Computed values

In₃B₂SbAs₄ (space group Imm2) (uniaxial strain ∥ [100]: -1.2%) was studied in r²SCAN (remark: doubtful), where its E_strained − E_unstrained equals 0.595 meV/atom.
Within PET-MAD-S 1.6 (machine-learned potential), alpha-lithium antimonide (under biaxial strain of +3.6% in the (0001) plane) is found to have an E_strained − E_unstrained of 12.94 meV/atom and a mean in-plane stress (negative in compression) of 2.692 GPa.
Within r2SCAN+D3(BJ), Zr3Se2Te4 (space group P-3m1) (-2.25% biaxial strain in the (0001) plane) (remark: doubtful) is found to have an E_strained − E_unstrained of 8.987 meV/atom.
C₆H₂F₄O₂ (space group P2₁/c) (under biaxial strain of +2% in the (010) plane) was studied in rVV10, where its E_strained − E_unstrained equals 0.975 meV/atom and its mean in-plane stress (negative in compression) equals 0.736 GPa.
NiAs-type BaO (space group P63/mmc) (-2% biaxial strain in the (10-10) plane) was studied in r2SCAN+D4, where its E_strained − E_unstrained equals 7.546 meV/atom and its mean in-plane stress (negative in compression) equals -2.815 GPa.
Within r²SCAN, Ga5PAs4 (space group Imm2) (+3% biaxial strain in the (001) plane) is found to have an E_strained − E_unstrained of 14.91 meV/atom and a mean in-plane stress (negative in compression) of 3.477 GPa.
Within PBEsol, wurtzite indium antimonide (space group P6₃mc) (uniaxial strain ∥ [0001]: -2.4%) is found to have an E_strained − E_unstrained of 4.676 meV/atom and a uniaxial stress σ (positive in tension) of -1.701 GPa.
MgRuIn (space group Amm2) (-2.4% biaxial strain in the (001) plane) was studied in r2SCAN+D3(BJ), where its E_strained − E_unstrained equals 15.35 meV/atom and its mean in-plane stress (negative in compression) equals -6.381 GPa.
Within PET-OMat-S (machine-learned potential), keatite (silica) (space group P4₃2₁2) ([001]–[110] shear strain: +2.4%) is found to have an E_strained − E_unstrained of 0.734 meV/atom and a shear component of the stress tensor of 0.724 GPa.
Within vdW-DF-cx, tantalum phosphide (space group I4₁md) (under biaxial strain of -1.5% in the (100) plane) is found to have an E_strained − E_unstrained of 7.654 meV/atom and a mean in-plane stress (negative in compression) of -5.343 GPa.
Within LDA, Rh2O3(II)-type indium oxide ([001]–[010] shear strain: +2.4%) is found to have an E_strained − E_unstrained of 1.283 meV/atom and a shear component of the stress tensor of 1.403 GPa.
Within MACE-MPA-0 (machine-learned potential), Hf₂Zr₂CN₃ (space group P3m1) (under biaxial strain of +1.5% in the (0001) plane) is found to have an E_strained − E_unstrained of 9.666 meV/atom and a mean in-plane stress (negative in compression) of 8.289 GPa.